Computed values

1. Cs4Te3Se (space group P2/m): r2SCAN+rVV10 E_f -1.12 eV atom⁻¹
2. MoGeSi (space group Cmcm): r2SCAN E_f -0.26 eV atom⁻¹
3. Al23O7 (space group C2/m): r2SCAN+rVV10 E_f -1.23 eV atom⁻¹
4. La3Pt2 (space group R-3): r2SCAN E_f -1.05 eV atom⁻¹
5. CaO8SrU2 (space group C2/m): r2SCAN E_f -3.46 eV atom⁻¹
6. ceria (CeO2) (space group Fm-3m): r2SCAN+U E_f -3.82 eV atom⁻¹; vs expt.: formation enthalpy = -1088.7 kJ/mol (cerianite, 298.15 K)
7. Rb2HfO2(O2) (space group C2/c): r2SCAN E_f -2.34 eV atom⁻¹
8. Al3Br2Li2NaSb2Te2 (space group Pmc21): r2SCAN+rVV10 E_f -0.91 eV atom⁻¹
9. H6Pr4Se15Th6 (space group P63/m): r2SCAN E_f -1.81 eV atom⁻¹
10. Al3LaNi2 (space group Cmcm): r2SCAN E_f -0.65 eV atom⁻¹
11. N2ThV (space group Pnma): r2SCAN E_f -1.52 eV atom⁻¹
12. corundum-type Mg4O9Ta2 (space group P-3c1): r2SCAN E_f -3.10 eV atom⁻¹
13. Ag4O13Ru4 (space group P2/c): r2SCAN E_f -0.73 eV atom⁻¹
14. AuZn4 (space group I4/m): r2SCAN+rVV10 E_f -0.10 eV atom⁻¹
15. Co2GeTeTi2 (space group I-42d): r2SCAN E_f -0.63 eV atom⁻¹
16. CuHgInS5Zn2 (space group P1): r2SCAN E_f -0.68 eV atom⁻¹
17. LiCuBeSnS4 (space group I-4): r2SCAN E_f -0.86 eV atom⁻¹
18. TiIrGa5 (space group P4/mmm): r2SCAN E_f -0.41 eV atom⁻¹
19. Li4Mn2V3Sb3O16 (space group Cm): r2SCAN+U E_f -2.11 eV atom⁻¹
20. CTiV2 (space group Cmcm): r2SCAN E_f -0.44 eV atom⁻¹
21. Ge3O9Rh2 (space group C2/c): r2SCAN E_f -1.38 eV atom⁻¹
22. K2MgGe (space group Cmcm): r2SCANh E_f -0.15 eV atom⁻¹
23. NiO24Ti11 (space group Pmmm): r2SCAN+U E_f -3.05 eV atom⁻¹
24. Ba3Pb2O7 (space group P42/mnm): r2SCAN E_f -2.09 eV atom⁻¹
25. BeBr6Pt (space group C2221): r2SCAN E_f -0.62 eV atom⁻¹
26. GaNaTe2 (space group Fdd2): r2SCAN+rVV10 E_f -0.69 eV atom⁻¹
27. KN6PSi2Sr2 (space group P21/c): r2SCAN E_f -1.17 eV atom⁻¹
28. NaW2Si5P7 (space group P2/m): r2SCAN E_f -0.27 eV atom⁻¹
29. CuInTa2S4 (space group P3m1): r2SCAN+rVV10 E_f -0.96 eV atom⁻¹
30. Mn3MoN4 (space group P63/mmc): r2SCAN E_f -0.62 eV atom⁻¹
31. Zn3Be4O7 (space group Cmc21): r2SCAN E_f -2.35 eV atom⁻¹
32. As2BeSn (space group Pna21): r2SCAN+rVV10 E_f -0.25 eV atom⁻¹